Calculated properties

compound, space group, case, method, computed bandgap energy [eV]
Li3ReO4, I-42m, at 10 GPa, HSEsol+SOC, 1.65